{"compound": "BaSi(PO₄)₂", "space_group": "C2/m", "method": "r²SCAN shifted to the HSE06 gap", "direct absorption onset at α = 1 μm⁻¹ [eV]": 8.07, "calculated offset of the absorption onset above the band gap [eV]": 0.68, "direct absorption onset at α = 10 μm⁻¹ [eV]": 9.14, "direct contribution to the absorption coefficient at 589 nm [per μm]": 0.00, "ideal PCE at 0.5 μm absorber thickness (direct transitions only) [%]": 0.0}
{"compound": "PdSn4As2", "space_group": "C2/m", "method": "r²SCAN+rVV10", "Fermi-level density of states [per eV per atom]": 0.24}
{"compound": "ScZrGa₄", "space_group": "Imm2", "method": "r²SCAN", "free-carrier plasma frequency [eV]": 3.66, "r.m.s. Fermi speed [×10⁵ m/s]": 4.93, "ρλ [×10⁻¹⁶ Ω m²]": 19.6, "minimum plasma frequency [eV]": 2.80, "Drude plasma energy (maximum over directions) [eV]": 4.09, "ρλ product along the best axis [×10⁻¹⁶ Ω m²]": 16.4}
{"compound": "Ba3ZnGa4", "space_group": "Pmmn", "method": "r²SCAN", "average QTAIM charge of Ba [e]": 1.17, "average QTAIM charge of Zn [e]": -0.39, "average QTAIM charge of Ga [e]": -0.78}
{"compound": "La₂NiRu₂", "space_group": "Immm", "method": "r²SCAN", "average volume per atom [Å^3/atom]": 21}
{"compound": "Y₂IrIn₈", "space_group": "P4/mmm", "method": "r²SCAN", "hyperbolic window width [eV]": 0.00, "mean interband ε″ (800–2500 nm)": 37}
{"compound": "Sc₄PtC₂", "space_group": "Cmcm", "method": "r²SCAN", "net magnetic moment μ [μ_B/atom]": 0.2}
{"compound": "Ba₃YbInS₆", "space_group": "R-3c", "method": "r²SCAN+rVV10", "energy above hull (E_hull) [meV/atom]": 0.0, "atomisation energy per atom [eV/atom]": 4.78, "mass per unit volume [g/cm3]": 5.13, "formation energy with SOC [eV/atom]": -2.061}